| Crystal | Case | Method | Remark | Segregation energy relative to a substitutional site in bulk Mo (negative = favorable segregation) [eV] |
|---|---|---|---|---|
| P impurity at the bcc-Mo Σ11(332)[1-10] STGB | one Mo atom replaced by solute per 0.93 nm² of GB, 1.9 Å from the boundary plane | r2SCAN meta-GGA | this method missed its lab check | -1.08 |